{"compound": "BaNiO₃", "space_group": "P6₃mc", "system": "ε_[112̄0] = +1.5%, uniaxial", "method": "HISS", "theoretical band gap [eV]": 3.7}